uncovered (110) face of molybdenum, band of the antisymmetric Ta-Cl stretch of Cl bonded to Mo and Ta (mixed with the symmetric Mo-Cl stretch of Cl bonded to three Mo; one mode per cell) at the reacting site after the step TaCl5 → TaCl4* + Cl*, 1.1 nm² cell / r²SCAN+rVV10 (remark: not checked against measurements; the product may have lower forms) / infrared intensity (per cell, field normal to the surface): 0.9 km/mol
gaseous SnMe2(NH2)2, name: diamidodimethyltin / G0W0@ωB97X-D3(BJ)//ωB97X-D3(BJ) (remark: not checked against measurements) / binding energy of occupied level 2 (counted from the highest, with levels of like energy grouped): 10.2 eV / binding energy of occupied level 3 (counted from the highest, with levels of like energy grouped): 10.5 eV / binding energy of occupied level 4 (counted from the highest, with levels of like energy grouped): 11.0 eV / binding energy of occupied level 5 (counted from the highest, with levels of like energy grouped): 12.8 eV / binding energy of occupied level 6 (counted from the highest, with levels of like energy grouped): 14.2 eV / binding energy of occupied level 7 (counted from the highest, with levels of like energy grouped): 14.4 eV
amorphous indium zinc oxide with an atomic In:Zn ratio of 5:1, O atom (bonded to 4 In at 2.10 to 2.24 Å), defect-free, quenched sample 7 / HSE06 on r²SCAN geometries (remark: such values missed their lab check; a learned potential made the glass) / quadrupole coupling C_Q of ¹⁷O: -2.09 MHz
4H-silicon carbide (P6$_3$mc), $\mathrm{V_{C}}$-$\mathrm{Cl_{C}}$, 4H polytype, charge +3, on the C site with 4 Si at 1.89 Å and the C site with 4 Si at 1.88 to 1.90 Å, atom: C with 4 Si at 1.82 to 1.91 Å, 3.1 Å from the defect / HSE06 ΔSCF on r²SCAN geometries (remark: such values missed their lab check) / core-level C 1s binding-energy shift (relative to the same site in the perfect crystal): 1.46 eV / core-level C 1s binding-energy shift (relative to the mean over C's sites in the perfect crystal): 1.43 eV
the aqueous oxidation of the Si-Si bond of Si(OH)3-SiH2F (a cluster model of silicon) by peracetic acid, 3 further explicit waters, etchant at 1 mol/L, multistep oxidation / ωB97M-V/C-PCM//B3LYP-D4 (remark: this method missed its lab check; a lower path may exist) / Gibbs energy barrier at 25 °C (largest rise from the reactants or any minimum reached first): 63.2 kJ/mol / log10 of the Eyring rate per bond in s⁻¹ (25 °C, 1 mol/L of etchant): 1.7
alpha-molybdenum monoboride / RPBE + Boltzmann transport (remark: the same calculation in r2SCAN missed its lab check) / phonon-limited resistivity at 295 K (along a): 13.2 μΩ cm / phonon-limited resistivity at 295 K (along c): 17.8 μΩ cm / phonon-limited resistivity at 295 K (averaged over directions): 14.5 μΩ cm
hydrogen loss from adsorbed cyclo[CH$_2$CH$_2$CHCHCH$_2$CHCHCH] forming cyclo[CH$_2$CHCHCH$_2$CHCHCHCH]* and H* on Al/Cu-terminated θ-CuAl$_2$(101) / r²SCAN+rVV10//rev-vdW-DF2 (remark: the same calculation in rev-vdW-DF2 missed its lab check) / activation barrier from the adsorbed reactant: 1.14 eV
wurtzite gallium nitride, point defect $\mathrm{Mn_{Ga}}$, charge +1, spin 3/2, about Cs symmetry, nucleus: Ga with 4 N at 1.93 to 2.01 Å, 3.21 Å from the atom with the most spin / HSE06 / quadrupole coupling eQVzz/h of ⁶⁹Ga: 19.0 MHz / field-gradient asymmetry η: 0.31 / net spin on the atom (in its Voronoi cell): 0.007 electrons / net s spin on the atom (in its PAW sphere): 0.003 electrons / net p spin on the atom (in its PAW sphere): 0.005 electrons
amorphous In-Ga-Zn-O (In:Ga:Zn = 1:3:6), O atom (bonded to 4 Zn; 3.96 Å from the defect) at interstitial H (charge -1; as H on metal; nearest metals Zn at 1.7 Å, Ga at 1.9 Å, Zn at 2.1 Å, Ga at 2.4 Å and Zn at 2.9 Å) / r²SCAN (remark: not checked against measurements; a learned potential made the glass; usually not the lowest form at this charge; without the cell's charged background, about 0.2 eV higher per unit of positive charge; with the core hole its sign may differ) / initial-state O 1s binding-energy shift (relative to its element's mean in the defect-free film): -0.07 eV / initial-state O 1s binding-energy shift (relative to the same atom without the defect): -0.09 eV
tungsten-doped GeO$_2$ in the rutile (P42/mnm) structure (W on 2.08% of Ge sites, 7.5×10²⁰ W atoms per cm³), periodic array of neutral dopants, at the undoped r2SCAN lattice, site symmetry mmm, no spin-orbit coupling / TASK on r²SCAN geometries (remark: not checked against measurements; another form is close in energy, and other methods may prefer it) / dopant scattering potential for electrons (rms matrix element times cell volume, between states 0.62 Å⁻¹ apart and 1.07 eV from the band edge): 30 eV Å³
alpha-tin monoxide (P4/nmm), point defect $\mathrm{V_{O}}$, net spin 0 μB at charge +2 and 1 μB at charge +1 / HSE06 (remark: one charge is never the lowest (negative U); the carrier changes its orbital on the way; such barriers missed their lab check, and real ones can be far lower) / classical capture barrier from the configuration-coordinate curves (hole capture at charge +1): 0.04 eV
transition state of the gas-phase silylation Ta((CH3)3CN)(N(CH3)2)3 + SiHCl3 → Ta((CH3)3CN)(N(CH3)2)2(SiCl3) + HN(CH3)2, singlet path, step 1 of 2 / ωB97X-D3(BJ) / Ta-N distance (bond that the reaction breaks): 2.11 Å / Ta-N Mayer bond order (bond that the reaction breaks): 0.70 / H-Si distance (bond that the reaction breaks): 1.83 Å / H-Si Mayer bond order (bond that the reaction breaks): 0.77 / Ta-Si distance (bond that the reaction forms): 4.39 Å / Ta-Si Mayer bond order (bond that the reaction forms): 0.04
H at the Σ5 (310)[001] symmetric tilt grain boundary in fcc Au, one solute atom per 0.54 nm² / r²SCAN (remark: only its sign was checked against measurements) / Rice-Wang change in the work of separation per solute atom (negative if embrittling) (solute at its most stable site on either fracture surface): -0.54 eV / change in the work of separation per area (solute at its most stable site on either fracture surface): -0.16 J/m²
uncovered (111) face of iridium, C atom (bonded to 2 H, and to 2 Ir of the surface) of intact adsorbed CH2, coverage 0.98 per nm² / RPBE ΔSCF on r²SCAN+rVV10 geometries (remark: at best metastable, as a reacted form is lower) / core-level C 1s binding energy (from the Fermi level, calibrated to one measured line): 283.09 eV
*HCHO → *HCO + *H on Ru(0001) predosed with fluorine to 11.8 atoms nm⁻², 1.02 nm² cell / harmonic transition-state theory on optB88-vdW//rev-vdW-DF2 (remark: the same calculation in rev-vdW-DF2 missed its lab check on clean surfaces' barriers; the barrier may be far too high, as the path may not begin at the reactant's lowest pose; any barrier to entering the layer is left out) / log10 of the reaction probability per collision from the gas (300 °C, if the layer doesn't block it): -2.2
SiH$_3$N(CH$_3$)$_2$_ad → N(CH$_3$)$_2$_ad + SiH$_3$_ad on F-precovered TaSi$_2$(10$\bar{1}$2) (Si-term., 15.7 F_ad/nm²), 1.53 nm² cell / harmonic transition-state theory on optB88-vdW//rev-vdW-DF2 (remark: the same calculation in rev-vdW-DF2 missed its lab check on clean surfaces' barriers; the surface itself rearranges; the layer rearranges into a lower form than its reference; it may split as it lands; the layer has a lower arrangement that the search missed; the barrier may be too high, as the path starts above the reactants' lowest state; counts from the reactant's rearranged layer; the top may be too high, as its layer is in a higher form than the reactant's; the search may have missed a lower arrangement of the layer; may include a further rebuilding of the surface; only an estimate, as no saddle converged; may be too fast, as any rise to the separated fragments isn't counted) / log10 of the forward rate constant in s⁻¹ (200 °C): -10.4 / log10 of the forward rate constant in s⁻¹ (300 °C): -6.6 / log10 of the forward rate constant in s⁻¹ (400 °C): -3.9
thermal ALD of CoSi2 on Co/Si-terminated CoSi2(110) from Co2(CO)8, then SiHCl3, then H2, doses: 10 Pa for 2 s then 100 Pa for 10 s then 100 Pa for 10 s, with 5 s purges / a mean-field microkinetic model on r²SCAN+rVV10//rev-vdW-DF2 (worse than guessing on published processes) (remark: this model missed its lab check; growth from the precursor alone may be false; the model has no sink for the precursor's carbon, so any that stays limits growth; no growth of CoSi2; that may be false, as this functional puts deposition too far uphill) / net Co growth per cycle (100 °C): 0.00 atoms/nm² / net Si growth per cycle (100 °C): 0.00 atoms/nm²
OH-terminated amorphous SiO$_2$ (4.1 OH nm⁻²), band of the umbrella of CH3 bonded to C (mixed with the wag of CH2 bonded to C and N; one mode per cell) at the reacting site after the step O-H* + (O)2Hf(NEtMe)2* → (O)3Hf(NEtMe)* + HNEtMe (earlier: Hf(NEtMe)4 binds at O-H and loses NEtMe as HNEtMe, then the grafted group loses NEtMe as HNEtMe to another O-H), 1.5 nm² cell / r²SCAN+rVV10 (remark: one small patch, and a learned potential made the glass; the product may have lower forms) / share of the named motion in the band: 72 %
h-La$_2$O$_3$(0001), bare, etch step CH2F2(g) → CH2F (on 1 La and 1 O) + F (on 3 La), with the surface's La-O formed (CH2F2 breaking its C-F bond), 1.20 nm² cell / r²SCAN+rVV10 (remark: not checked against measurements) / adsorption energy before reaction (negative if bound): -0.44 eV / reaction energy (from the separated reactants to the product): -1.96 eV
β-Si3N4(0001) with 6.0 NH2 and 6.0 NH per nm², band of the antisymmetric N-H stretch of weakly hydrogen-bonded NH2 bonded to Si (3 modes per cell) at the reacting site before the step N-H* + Ru(EtCp)(dmpd) → N-Ru(EtCp)* + Hdmpd (dmpd = 2,4-dimethylpentadienyl), 1.5 nm² cell / r²SCAN+rVV10 (remark: such values missed their lab check in r2SCAN+rVV10; rough for a hydrogen-bonded group) / anharmonic wavenumber (Morse estimate): 3441 cm-1
H_O (one H on an O site) in amorphous In-Ga-Mg oxide with In:Ga:Mg = 1:1:1, charge +1, with H bonded to In at 1.82 Å, Mg at 2.04 Å, In at 2.45 Å, and 2.42 Å from the nearest O / r²SCAN (remark: a learned potential made the glass; this method's wavenumbers just missed their lab check) / highest harmonic wavenumber of H: 1547 cm-1 / Bader charge of H: -0.54 e
TS of H$_3$O⁺-assisted aqueous acid hydrolysis of the Sn–O bond in the Sn(OH)$_3$–OSn(OH)$_3$ cluster model of SnO$_2$, 6 further explicit waters, etchant at 1 mol/L, hydrolysis; at this point: Sn-O breaks and 2 H transfers / ωB97M-V/SMD//B3LYP-D4 / Sn-O Wiberg bond order (bond to the leaving group): 0.20 / intrinsic atomic orbital charge on the central Sn: 1.96 e / intrinsic atomic orbital charge on the leaving O: -0.75 e
a shorted capacitor of polar (Pca21) HfO2 (001) between Pt(111) electrodes, 8 cation planes thick, fcc Pt strained to fit the film, abrupt single-domain model, polarization counted from cubic fluorite / RPBE on r²SCAN+rVV10 geometries (remark: not checked against measurements; the electrode is strained by up to 6.2%; an electrode reconstructed) / out-of-plane electric field in the film (negative if it opposes the polarization): 3.1 MV/cm
surface reaction HfHNF_ads → HfHF_ads + N_ads on HfN(100) terminated by both Hf and N atoms / rev-vdW-DF2 / Hf-N distance in the transition state (breaking bond): 2.86 Å / magnitude of the transition state's imaginary frequency (rigid slab): 67 cm-1 / net Bader charge on the adsorbate in the transition state: -1.42 e / zero-point correction to the forward barrier: -0.03 eV
amorphous In-Ga-Zn-O (In:Ga:Zn = 2:1:3), O atom (bonded to 1 In and 3 Zn; 2.50 Å from the defect) at interstitial H (charge -1; as a hydroxyl; nearest metals Zn at 2.3 Å, In at 2.5 Å, Zn at 2.6 Å, In at 2.8 Å and In at 2.8 Å) / r²SCAN (remark: not checked against measurements; a learned potential made the glass; it may ionize in a larger cell; metals trap two of the electrons, and in HSE06 such forms are almost never as stable as charge +1; without the cell's charged background, about 0.2 eV higher per unit of positive charge; with the core hole its sign may differ) / initial-state O 1s binding-energy shift (relative to its element's mean in the defect-free film): -0.32 eV / initial-state O 1s binding-energy shift (relative to the same atom without the defect): 0.29 eV
homogeneous gas reaction in which IrH(CO)$_3$ oxidatively adds CH$_3$CH$_2$I to afford IrH(C$_2$H$_5$)I(CO)$_3$ / PW6B95-D3(BJ)//ωB97X-D3(BJ) (remark: the same calculation in ωB97M-V missed its lab check on transition metals' reaction enthalpies) / reaction enthalpy at 298 K: -99.9 kJ/mol
aluminum substituting for zirconium near the interface of amorphous ZrO$_2$ on amorphous Al$_2$O$_3$, 4.7 Å into the amorphous ZrO2 from interface 1, at a site bonded to 6 O / TASK (remark: one site in one model; involves a charge at which the stack's own anions bond to each other; not converged with the cell's size; the same calculation in HSE06 missed its lab check) / effective correlation energy U (charge 0): -0.31 eV
shorted capacitor of tetragonal (P4mm) BaTiO3 (001) on SrO-ended SrRuO3(001) and under TiN(001), 17 cation planes thick, ending in TiO2, cubic perovskite SrRuO3 and rock-salt TiN strained to fit the film, abrupt single-domain model, polarized away from the top interface / LDA on r²SCAN+rVV10 geometries (remark: not checked against measurements; the top electrode is strained by up to 6.1%; sensitive to the k-mesh; sensitive to spin; a band edge is near the Fermi level in r2SCAN+rVV10, so carriers may spill into the film) / out-of-plane electric field in the film (negative if it opposes the polarization): -0.2 MV/cm
amorphous In-Ga-Zn-O (In:Ga:Zn = 2:1:2), In atom (neighbours O at 2.07, 2.16, 2.21 and 2.52 Å; H at 1.76 Å; nearest metal Ga at 3.08 Å; 1.76 Å from the defect) at an O vacancy holding one H (charge +1; as H on metal; the missing O was bonded to 2 In and 1 Zn; nearest metals In at 2.1 Å, Zn at 2.5 Å, Zn at 2.6 Å, In at 2.7 Å and Zn at 3.2 Å) / LAK ΔSCF on r²SCAN geometries (remark: not checked against measurements; a learned potential made the glass; without the cell's charged background, about 0.2 eV higher per unit of positive charge) / core-level In 3d binding-energy shift (relative to its element's mean in the defect-free film): 0.31 eV
chlorinated α-Al$_2$O$_3$(0001), with 5.1 terminal Cl and 5.1 bridging OH per nm², surface Al atom (bonded to 3 O and Cl, and to O of the adsorbate; 1.9 Å below the adsorbate-free surface's top heavy atom; one of 2 alike) beside the adsorbed product of the step O-H* + Ti(OiPr)4 → O-Ti(OiPr)3* + iPrOH, coverage 0.73 per nm² / HSE06 ΔSCF on r²SCAN+rVV10 geometries (remark: its lab check passed, but had no case like this; the product may have lower forms) / core-level Al 2p3/2 binding-energy shift (relative to the substrate's own line): 0.29 eV
amorphous indium zinc oxide with an atomic In:Zn ratio of 1:1, H atom (of a hydroxyl; nearest O at 0.980 and 1.84 Å; its O has Zn at 2.03 Å (which has 4 O), In at 2.22 Å (6 O), In at 2.41 Å (5 O)) at interstitial H (charge +1; as a hydroxyl; nearest metals In at 2.4 Å, Zn at 2.4 Å, In at 2.7 Å, Zn at 2.7 Å and In at 2.7 Å) / HSE06 on r²SCAN geometries (remark: such values missed their lab check, which had only other elements; a learned potential made the glass) / quadrupole coupling C_Q of ²H: 0.253 MHz / field-gradient asymmetry η: 0.04
amorphous indium gallium oxide with an atomic In:Ga ratio of 2:1, O atom (bonded to 2 In and 1 Ga; 2.74 Å from the defect) at an O vacancy holding two H (charge 0; as two H on metals; the missing O was bonded to 2 In and 2 Ga; nearest metals In at 1.9 Å, Ga at 2.1 Å, In at 2.1 Å, Ga at 2.9 Å and Ga at 3.4 Å) / LAK on r²SCAN geometries (remark: such values missed their lab check; a learned potential made the glass; includes a lasting rearrangement of the glass) / quadrupole coupling C_Q of ¹⁷O: 2.80 MHz